DFT results

With DFT (r2SCAN), we obtain for D022 tantalum trialuminide (cell and coordinates from the r²SCAN meta-GGA) a G/A (ballistic) across (001) of 0.134 ×10¹⁵ S/m², a G/A (ballistic) across (100) of 0.118 ×10¹⁵ S/m², a G/A (ballistic) across (110) of 0.115 ×10¹⁵ S/m², a G/A (ballistic) across (101) of 0.126 ×10¹⁵ S/m² and a G/A (ballistic) across (111) of 0.120 ×10¹⁵ S/m².